{"formula": "amorphous oxide of Ga and Zn in the atomic ratio 1:1", "case": "O vacancy (charge +1; the missing O was bonded to 1 Ga and 3 Zn; nearest metals Zn at 1.6 Å, Zn at 1.7 Å, Zn at 2.4 Å, Ga at 3.1 Å and Ga at 3.3 Å)", "xc": "LAK on r2SCAN geometries", "remark": "not checked against measurements; a learned potential made the glass; this form is never the stable one in HSE06", "In, Ga and H hyperfine-induced ESR width (SD of the full spectrum about its centre) [mT]": 2.1, "standard deviation of the complete electron paramagnetic resonance line shape from hyperfine coupling to all indium, gallium and hydrogen nuclei but the single largest contributor [mT]": 1.5, "spin participation ratio (as a fraction of a cell of about 160 atoms)": 0.048}
{"formula": "amorphous indium gallium zinc oxide with an atomic ratio of In:Ga:Zn = 1:2:1", "case": "O vacancy (charge +1)", "xc": "HSE06 on r2SCAN geometries", "remark": "not checked against measurements; a learned potential made the glass; such forms are almost never the stable ones; some sites may ionize in a larger cell; some sites aren't minima in HSE06", "SD of the complete ESR hyperfine pattern from In, Ga and H (33-site average) [mT]": 202.6, "standard deviation σ of the entire electron paramagnetic resonance spectrum due to indium, gallium and hydrogen hyperfine splittings, smallest of 33 sites [mT]": 19.4, "SD of the complete ESR hyperfine pattern from In, Ga and H (maximum of 33 sites) [mT]": 773.8, "site-to-site variability (1σ) of the overall EPR envelope width, taken as a standard deviation, from In, Ga and H hyperfine structure (33 sites) [mT]": 197.6}
{"formula": "low-density amorphous InGaZnO₄ (5.53 g/cm³)", "case": "interstitial H (charge 0; with a neutral H atom or a hole on O)", "xc": "r2SCAN", "remark": "not checked against measurements; a learned potential made the glass; such forms are almost never the stable ones; most sites ionize in HSE06", "SD of the complete ESR hyperfine pattern from In, Ga and H (10-site average) [mT]": 17.9, "standard deviation σ of the entire electron paramagnetic resonance spectrum due to indium, gallium and hydrogen hyperfine splittings, smallest of 10 sites [mT]": 10.3, "SD of the complete ESR hyperfine pattern from In, Ga and H (maximum of 10 sites) [mT]": 34.1, "site-to-site variability (1σ) of the overall EPR envelope width, taken as a standard deviation, from In, Ga and H hyperfine structure (10 sites) [mT]": 7.4}
{"formula": "amorphous indium gallium zinc oxide with an atomic ratio of In:Ga:Zn = 3:1:2", "case": "interstitial H (charge 0; with a neutral H atom or a hole on O)", "xc": "r2SCAN", "remark": "not checked against measurements; a learned potential made the glass; such forms are almost never the stable ones; most sites ionize in HSE06", "SD of the complete ESR hyperfine pattern from In, Ga and H (9-site average) [mT]": 21.9, "standard deviation σ of the entire electron paramagnetic resonance spectrum due to indium, gallium and hydrogen hyperfine splittings, smallest of 9 sites [mT]": 12.9, "SD of the complete ESR hyperfine pattern from In, Ga and H (maximum of 9 sites) [mT]": 31.8, "site-to-site variability (1σ) of the overall EPR envelope width, taken as a standard deviation, from In, Ga and H hyperfine structure (9 sites) [mT]": 7.1}
{"formula": "amorphous oxide of In and Zn in the atomic ratio 1:3", "case": "O vacancy (charge +1; the missing O was bonded to 1 In and 3 Zn; nearest metals Zn at 1.8 Å, Zn at 2.0 Å, Zn at 2.4 Å, In at 2.6 Å and Zn at 3.1 Å)", "xc": "r2SCAN", "remark": "not checked against measurements; a learned potential made the glass; it may ionize in a larger cell; this form is never the stable one in HSE06", "In, Ga and H hyperfine-induced ESR width (SD of the full spectrum about its centre) [mT]": 20.2, "standard deviation of the complete electron paramagnetic resonance line shape from hyperfine coupling to all indium, gallium and hydrogen nuclei but the single largest contributor [mT]": 17.3, "spin participation ratio (as a fraction of a cell of about 150 atoms)": 0.114}
{"formula": "amorphous oxide of In and Ga in the atomic ratio 2:1", "case": "O vacancy (charge +1; the missing O was bonded to 2 In and 2 Ga; nearest metals Ga at 1.8 Å, In at 2.5 Å, Ga at 2.6 Å, In at 2.8 Å and Ga at 3.4 Å)", "xc": "r2SCAN", "remark": "not checked against measurements; a learned potential made the glass; it may ionize in a larger cell; this form is never the stable one in HSE06", "In, Ga and H hyperfine-induced ESR width (SD of the full spectrum about its centre) [mT]": 106.3, "standard deviation of the complete electron paramagnetic resonance line shape from hyperfine coupling to all indium, gallium and hydrogen nuclei but the single largest contributor [mT]": 28.6, "spin participation ratio (as a fraction of a cell of about 180 atoms)": 0.029}
{"formula": "amorphous In-Ga-Zn oxide (In:Ga:Zn = 1:3:6)", "case": "O vacancy (charge +1)", "xc": "LAK on r2SCAN geometries", "remark": "not checked against measurements; a learned potential made the glass; such forms are almost never the stable ones; some sites may ionize in a larger cell", "SD of the complete ESR hyperfine pattern from In, Ga and H (37-site average) [mT]": 88.0, "standard deviation σ of the entire electron paramagnetic resonance spectrum due to indium, gallium and hydrogen hyperfine splittings, smallest of 37 sites [mT]": 2.6, "SD of the complete ESR hyperfine pattern from In, Ga and H (maximum of 37 sites) [mT]": 602.5, "site-to-site variability (1σ) of the overall EPR envelope width, taken as a standard deviation, from In, Ga and H hyperfine structure (37 sites) [mT]": 124.8}
{"formula": "amorphous indium gallium zinc oxide with an atomic ratio of In:Ga:Zn = 1:1:2", "case": "O vacancy (charge +1; the missing O was bonded to 3 In and 1 Zn; nearest metals Zn at 1.9 Å, In at 2.1 Å, In at 2.4 Å, In at 2.7 Å and Zn at 3.6 Å)", "xc": "HSE06 on r2SCAN geometries", "remark": "not checked against measurements; a learned potential made the glass; it may ionize in a larger cell; this form is never the stable one in HSE06", "In, Ga and H hyperfine-induced ESR width (SD of the full spectrum about its centre) [mT]": 408.2, "standard deviation of the complete electron paramagnetic resonance line shape from hyperfine coupling to all indium, gallium and hydrogen nuclei but the single largest contributor [mT]": 31.5, "spin participation ratio (as a fraction of a cell of about 160 atoms)": 0.046}
{"formula": "amorphous oxide of Ga and Zn in the atomic ratio 5:1", "case": "O vacancy holding two H (charge +1; as H2; the missing O was bonded to 3 Ga; nearest metals Ga at 1.7 Å, Ga at 2.6 Å, Ga at 2.8 Å, Ga at 2.9 Å and Ga at 3.4 Å)", "xc": "LAK on r2SCAN geometries", "remark": "not checked against measurements; a learned potential made the glass; this form is never the stable one in HSE06", "In, Ga and H hyperfine-induced ESR width (SD of the full spectrum about its centre) [mT]": 166.6, "standard deviation of the complete electron paramagnetic resonance line shape from hyperfine coupling to all indium, gallium and hydrogen nuclei but the single largest contributor [mT]": 4.2, "spin participation ratio (as a fraction of a cell of about 170 atoms)": 0.019}
{"formula": "amorphous Ga2O3", "case": "interstitial H (charge 0; as H on metal; nearest metals Ga at 1.8 Å, Ga at 2.5 Å, Ga at 2.5 Å, Ga at 2.8 Å and Ga at 3.0 Å)", "xc": "r2SCAN", "remark": "not checked against measurements; a learned potential made the glass; this form is never the stable one in HSE06", "In, Ga and H hyperfine-induced ESR width (SD of the full spectrum about its centre) [mT]": 18.7, "standard deviation of the complete electron paramagnetic resonance line shape from hyperfine coupling to all indium, gallium and hydrogen nuclei but the single largest contributor [mT]": 8.1, "spin participation ratio (as a fraction of a cell of about 180 atoms)": 0.020}
{"formula": "amorphous indium gallium zinc oxide with an atomic ratio of In:Ga:Zn = 2:1:1", "case": "O vacancy (charge +1; the missing O was bonded to 3 In and 1 Zn; nearest metals Zn at 1.9 Å, In at 2.0 Å, In at 2.4 Å, In at 2.7 Å and Zn at 3.5 Å)", "xc": "r2SCAN", "remark": "not checked against measurements; a learned potential made the glass; this form is never the stable one in HSE06", "In, Ga and H hyperfine-induced ESR width (SD of the full spectrum about its centre) [mT]": 213.2, "standard deviation of the complete electron paramagnetic resonance line shape from hyperfine coupling to all indium, gallium and hydrogen nuclei but the single largest contributor [mT]": 13.6, "spin participation ratio (as a fraction of a cell of about 170 atoms)": 0.061}
{"formula": "amorphous In-Zn oxide (In:Zn = 1:2)", "case": "O vacancy holding one H (charge 0; as H on metal; the missing O was bonded to 4 Zn; nearest metals Zn at 1.7 Å, Zn at 1.8 Å, Zn at 2.3 Å, Zn at 3.2 Å and Zn at 3.4 Å)", "xc": "HSE06 on r2SCAN geometries", "remark": "not checked against measurements; a learned potential made the glass; this form is never the stable one in HSE06", "In, Ga and H hyperfine-induced ESR width (SD of the full spectrum about its centre) [mT]": 594.8, "standard deviation of the complete electron paramagnetic resonance line shape from hyperfine coupling to all indium, gallium and hydrogen nuclei but the single largest contributor [mT]": 5.0, "spin participation ratio (as a fraction of a cell of about 160 atoms)": 0.033}
{"formula": "amorphous In-Ga-Zn oxide (In:Ga:Zn = 1:3:2)", "case": "O vacancy holding one H (charge 0; as H on metal; the missing O was bonded to 1 In and 2 Ga; nearest metals Ga at 1.6 Å, Ga at 1.9 Å, In at 2.5 Å, Zn at 3.3 Å and In at 3.5 Å)", "xc": "LAK on r2SCAN geometries", "remark": "not checked against measurements; a learned potential made the glass; it may ionize in a larger cell; this form is never the stable one in HSE06", "In, Ga and H hyperfine-induced ESR width (SD of the full spectrum about its centre) [mT]": 128.4, "standard deviation of the complete electron paramagnetic resonance line shape from hyperfine coupling to all indium, gallium and hydrogen nuclei but the single largest contributor [mT]": 71.6, "spin participation ratio (as a fraction of a cell of about 170 atoms)": 0.036}
{"formula": "amorphous oxide of In and Ga in the atomic ratio 1:5", "case": "O vacancy (charge +1; the missing O was bonded to 3 Ga; nearest metals Ga at 1.7 Å, Ga at 1.9 Å, Ga at 2.3 Å, In at 3.5 Å and Ga at 3.7 Å)", "xc": "r2SCAN", "remark": "not checked against measurements; a learned potential made the glass; this form is never the stable one in HSE06", "In, Ga and H hyperfine-induced ESR width (SD of the full spectrum about its centre) [mT]": 54.0, "standard deviation of the complete electron paramagnetic resonance line shape from hyperfine coupling to all indium, gallium and hydrogen nuclei but the single largest contributor [mT]": 23.8, "spin participation ratio (as a fraction of a cell of about 180 atoms)": 0.042}
{"formula": "amorphous indium gallium zinc oxide with an atomic ratio of In:Ga:Zn = 2:1:2", "case": "O vacancy (charge +1; the missing O was bonded to 1 In, 1 Ga and 1 Zn; nearest metals In at 2.1 Å, Zn at 2.2 Å, Ga at 2.5 Å, Zn at 3.4 Å and Zn at 3.5 Å)", "xc": "HSE06 on r2SCAN geometries", "remark": "not checked against measurements; a learned potential made the glass; it may ionize in a larger cell; this form is never the stable one in HSE06", "In, Ga and H hyperfine-induced ESR width (SD of the full spectrum about its centre) [mT]": 330.1, "standard deviation of the complete electron paramagnetic resonance line shape from hyperfine coupling to all indium, gallium and hydrogen nuclei but the single largest contributor [mT]": 19.8, "spin participation ratio (as a fraction of a cell of about 160 atoms)": 0.044}
{"formula": "amorphous oxide of Ga and Zn in the atomic ratio 2:1", "case": "O vacancy holding one H (charge 0; as H on metal; the missing O was bonded to 3 Ga; nearest metals Ga at 1.6 Å, Ga at 1.9 Å, Ga at 2.1 Å, Ga at 3.6 Å and Ga at 3.6 Å)", "xc": "HSE06 on r2SCAN geometries", "remark": "not checked against measurements; a learned potential made the glass; this form is never the stable one in HSE06", "In, Ga and H hyperfine-induced ESR width (SD of the full spectrum about its centre) [mT]": 71.5, "standard deviation of the complete electron paramagnetic resonance line shape from hyperfine coupling to all indium, gallium and hydrogen nuclei but the single largest contributor [mT]": 47.6, "spin participation ratio (as a fraction of a cell of about 170 atoms)": 0.045}
{"formula": "amorphous indium gallium zinc oxide with an atomic ratio of In:Ga:Zn = 1:4:1", "case": "O vacancy holding one H (charge 0; as H on metal; the missing O was bonded to 2 Ga; nearest metals Ga at 1.8 Å, Ga at 2.5 Å, Zn at 2.7 Å, Ga at 2.8 Å and Zn at 3.0 Å)", "xc": "r2SCAN", "remark": "not checked against measurements; a learned potential made the glass; this form is never the stable one in HSE06", "In, Ga and H hyperfine-induced ESR width (SD of the full spectrum about its centre) [mT]": 110.9, "standard deviation of the complete electron paramagnetic resonance line shape from hyperfine coupling to all indium, gallium and hydrogen nuclei but the single largest contributor [mT]": 24.4, "spin participation ratio (as a fraction of a cell of about 170 atoms)": 0.037}
{"formula": "amorphous In-Ga-Zn oxide (In:Ga:Zn = 2:1:3)", "case": "O vacancy (charge +1; the missing O was bonded to 1 Ga and 3 Zn; nearest metals Ga at 1.8 Å, Zn at 1.9 Å, Zn at 2.4 Å, Zn at 2.4 Å and Zn at 3.3 Å)", "xc": "LAK on r2SCAN geometries", "remark": "not checked against measurements; a learned potential made the glass; it may ionize in a larger cell; this form is never the stable one in HSE06", "In, Ga and H hyperfine-induced ESR width (SD of the full spectrum about its centre) [mT]": 39.1, "standard deviation of the complete electron paramagnetic resonance line shape from hyperfine coupling to all indium, gallium and hydrogen nuclei but the single largest contributor [mT]": 11.2, "spin participation ratio (as a fraction of a cell of about 160 atoms)": 0.065}
{"formula": "amorphous indium gallium zinc oxide with an atomic ratio of In:Ga:Zn = 4:1:1", "case": "O vacancy holding one H (charge 0; as H on metal; the missing O was bonded to 3 In and 1 Ga; nearest metals In at 2.1 Å, In at 2.4 Å, Ga at 2.6 Å, In at 3.0 Å and In at 3.0 Å)", "xc": "r2SCAN", "remark": "not checked against measurements; a learned potential made the glass; this form is never the stable one in HSE06", "In, Ga and H hyperfine-induced ESR width (SD of the full spectrum about its centre) [mT]": 81.3, "standard deviation of the complete electron paramagnetic resonance line shape from hyperfine coupling to all indium, gallium and hydrogen nuclei but the single largest contributor [mT]": 36.5, "spin participation ratio (as a fraction of a cell of about 170 atoms)": 0.038}
{"formula": "amorphous indium gallium zinc oxide with an atomic ratio of In:Ga:Zn = 5:1:6", "case": "O vacancy (charge +1; the missing O was bonded to 2 In and 2 Zn; nearest metals In at 2.0 Å, Zn at 2.1 Å, In at 2.2 Å, Zn at 2.6 Å and Ga at 3.6 Å)", "xc": "LAK on r2SCAN geometries", "remark": "not checked against measurements; a learned potential made the glass; this form is never the stable one in HSE06", "In, Ga and H hyperfine-induced ESR width (SD of the full spectrum about its centre) [mT]": 433.5, "standard deviation of the complete electron paramagnetic resonance line shape from hyperfine coupling to all indium, gallium and hydrogen nuclei but the single largest contributor [mT]": 20.9, "spin participation ratio (as a fraction of a cell of about 160 atoms)": 0.035}
{"formula": "amorphous In-Ga oxide (In:Ga = 1:2)", "case": "O vacancy (charge +1; the missing O was bonded to 3 Ga; nearest metals Ga at 1.6 Å, Ga at 1.9 Å, Ga at 2.2 Å, In at 3.2 Å and Ga at 3.7 Å)", "xc": "r2SCAN", "remark": "not checked against measurements; a learned potential made the glass; this form is never the stable one in HSE06", "In, Ga and H hyperfine-induced ESR width (SD of the full spectrum about its centre) [mT]": 68.5, "standard deviation of the complete electron paramagnetic resonance line shape from hyperfine coupling to all indium, gallium and hydrogen nuclei but the single largest contributor [mT]": 34.5, "spin participation ratio (as a fraction of a cell of about 180 atoms)": 0.042}
{"formula": "amorphous oxide of In and Zn in the atomic ratio 2:1", "case": "O vacancy (charge +1; the missing O was bonded to 3 In; nearest metals In at 1.5 Å, In at 1.9 Å, In at 3.4 Å, Zn at 3.5 Å and In at 3.5 Å)", "xc": "r2SCAN", "remark": "not checked against measurements; a learned potential made the glass; it may ionize in a larger cell; this form is never the stable one in HSE06", "In, Ga and H hyperfine-induced ESR width (SD of the full spectrum about its centre) [mT]": 239.1, "standard deviation of the complete electron paramagnetic resonance line shape from hyperfine coupling to all indium, gallium and hydrogen nuclei but the single largest contributor [mT]": 87.7, "spin participation ratio (as a fraction of a cell of about 170 atoms)": 0.070}
{"formula": "amorphous oxide of In and Zn in the atomic ratio 5:1", "case": "O vacancy (charge +1; the missing O was bonded to 3 In; nearest metals In at 1.8 Å, In at 2.0 Å, In at 2.2 Å, In at 3.6 Å and In at 3.6 Å)", "xc": "LAK on r2SCAN geometries", "remark": "not checked against measurements; a learned potential made the glass; this form is never the stable one in HSE06", "In, Ga and H hyperfine-induced ESR width (SD of the full spectrum about its centre) [mT]": 270.6, "standard deviation of the complete electron paramagnetic resonance line shape from hyperfine coupling to all indium, gallium and hydrogen nuclei but the single largest contributor [mT]": 17.4, "spin participation ratio (as a fraction of a cell of about 170 atoms)": 0.056}
{"formula": "amorphous indium gallium zinc oxide with an atomic ratio of In:Ga:Zn = 2:2:1", "case": "interstitial H (charge 0; as H on metal; nearest metals In at 2.3 Å, Ga at 2.3 Å, In at 2.4 Å, Ga at 2.4 Å and Ga at 2.9 Å)", "xc": "HSE06 on r2SCAN geometries", "remark": "not checked against measurements; a learned potential made the glass; this form is never the stable one in HSE06", "In, Ga and H hyperfine-induced ESR width (SD of the full spectrum about its centre) [mT]": 31.2, "standard deviation of the complete electron paramagnetic resonance line shape from hyperfine coupling to all indium, gallium and hydrogen nuclei but the single largest contributor [mT]": 23.1, "spin participation ratio (as a fraction of a cell of about 170 atoms)": 0.023}
{"formula": "amorphous In-Ga-Zn oxide (In:Ga:Zn = 10:1:1)", "case": "O vacancy (charge +1; the missing O was bonded to 3 In; nearest metals In at 2.0 Å, In at 2.2 Å, In at 2.3 Å, In at 3.1 Å and In at 3.6 Å)", "xc": "r2SCAN", "remark": "not checked against measurements; a learned potential made the glass; it may ionize in a larger cell; this form is never the stable one in HSE06", "In, Ga and H hyperfine-induced ESR width (SD of the full spectrum about its centre) [mT]": 254.5, "standard deviation of the complete electron paramagnetic resonance line shape from hyperfine coupling to all indium, gallium and hydrogen nuclei but the single largest contributor [mT]": 57.5, "spin participation ratio (as a fraction of a cell of about 180 atoms)": 0.072}
{"formula": "amorphous Ga-Zn oxide (Ga:Zn = 1:5)", "case": "interstitial H (charge 0; as H on metal; nearest metals Zn at 1.7 Å, Zn at 1.8 Å, Zn at 3.0 Å, Zn at 3.1 Å and Zn at 3.3 Å)", "xc": "LAK on r2SCAN geometries", "remark": "not checked against measurements; a learned potential made the glass; this form is never the stable one in HSE06", "In, Ga and H hyperfine-induced ESR width (SD of the full spectrum about its centre) [mT]": 8.5, "standard deviation of the complete electron paramagnetic resonance line shape from hyperfine coupling to all indium, gallium and hydrogen nuclei but the single largest contributor [mT]": 1.0, "spin participation ratio (as a fraction of a cell of about 150 atoms)": 0.077}
{"formula": "amorphous oxide of Ga and Zn in the atomic ratio 1:2", "case": "interstitial H (charge 0; as H on metal; nearest metals Zn at 1.9 Å, Zn at 1.9 Å, Zn at 2.8 Å, Ga at 2.9 Å and Ga at 3.4 Å)", "xc": "LAK on r2SCAN geometries", "remark": "not checked against measurements; a learned potential made the glass; the structure isn't a minimum in HSE06; this form is never the stable one in HSE06", "In, Ga and H hyperfine-induced ESR width (SD of the full spectrum about its centre) [mT]": 16.2, "standard deviation of the complete electron paramagnetic resonance line shape from hyperfine coupling to all indium, gallium and hydrogen nuclei but the single largest contributor [mT]": 1.0, "spin participation ratio (as a fraction of a cell of about 160 atoms)": 0.038}
{"formula": "amorphous indium gallium zinc oxide with an atomic ratio of In:Ga:Zn = 3:2:1", "case": "O vacancy (charge +1; the missing O was bonded to 3 In; nearest metals In at 2.1 Å, In at 2.4 Å, In at 3.2 Å, In at 3.3 Å and Ga at 3.5 Å)", "xc": "HSE06 on r2SCAN geometries", "remark": "not checked against measurements; a learned potential made the glass; it may ionize in a larger cell; this form is never the stable one in HSE06", "In, Ga and H hyperfine-induced ESR width (SD of the full spectrum about its centre) [mT]": 269.2, "standard deviation of the complete electron paramagnetic resonance line shape from hyperfine coupling to all indium, gallium and hydrogen nuclei but the single largest contributor [mT]": 97.6, "spin participation ratio (as a fraction of a cell of about 170 atoms)": 0.093}
{"formula": "amorphous oxide of In and Zn in the atomic ratio 1:5", "case": "interstitial H (charge 0; as H on metal; nearest metals Zn at 1.7 Å, Zn at 1.8 Å, Zn at 2.1 Å, Zn at 3.0 Å and Zn at 3.1 Å)", "xc": "r2SCAN", "remark": "not checked against measurements; a learned potential made the glass; the structure isn't a minimum in HSE06; this form is never the stable one in HSE06", "In, Ga and H hyperfine-induced ESR width (SD of the full spectrum about its centre) [mT]": 8.3, "standard deviation of the complete electron paramagnetic resonance line shape from hyperfine coupling to all indium, gallium and hydrogen nuclei but the single largest contributor [mT]": 2.3, "spin participation ratio (as a fraction of a cell of about 150 atoms)": 0.086}
{"formula": "amorphous indium gallium zinc oxide with an atomic ratio of In:Ga:Zn = 2:3:1", "case": "O vacancy (charge +1; the missing O was bonded to 1 In, 2 Ga and 1 Zn; nearest metals Ga at 1.8 Å, Ga at 2.3 Å, In at 2.3 Å, Zn at 2.8 Å and Ga at 3.4 Å)", "xc": "HSE06 on r2SCAN geometries", "remark": "not checked against measurements; a learned potential made the glass; this form is never the stable one in HSE06", "In, Ga and H hyperfine-induced ESR width (SD of the full spectrum about its centre) [mT]": 97.8, "standard deviation of the complete electron paramagnetic resonance line shape from hyperfine coupling to all indium, gallium and hydrogen nuclei but the single largest contributor [mT]": 64.5, "spin participation ratio (as a fraction of a cell of about 170 atoms)": 0.037}